Na2ZnTe2 (space group No. 14); SevenNet-l3i5 (machine-learned potential); volume: 31 Å³ per atom
TiNi2Al3 (space group P-3m1); r2SCAN (remark: doubtful: it includes the strain energy of another functional's geometry); energy of formation: -0.3 eV per atom